{"formula": "ZnSe", "case": "interstitial Al", "xc": "DFT-HSE06", "remark": "this charge state isn't settled", "distance from the Al atom to its nearest neighbour, Se (charge +3) [Å]": 2.39}
{"formula": "2H-MoSe2", "case": "interstitial Al", "xc": "r2SCAN+rVV10", "distance from the Al atom to its nearest neighbour, Se (charge +1) [Å]": 2.56}
{"formula": "gamma-InSe", "sg": "R3m", "case": "interstitial Al", "xc": "DFT-HSE06", "remark": "the guest may have taken a host atom's site; this charge state isn't settled", "distance from the Al atom to its nearest neighbour, Se (charge +2) [Å]": 2.41}
{"formula": "cristobalite-like GeSe2", "sg": "I-42d", "case": "interstitial Al", "xc": "DD-RSH-CAM", "remark": "this charge state isn't settled", "distance from the Al atom to its nearest neighbour, Se (charge -3) [Å]": 2.30}